DFT results

r2SCAN+U predicts that ZnMnF4 (I41md) has a formation energy of -2.77 eV atom⁻¹. r2SCAN+rVV10 gives AcRuP (P63/mmc) a formation energy of -0.95 eV atom⁻¹.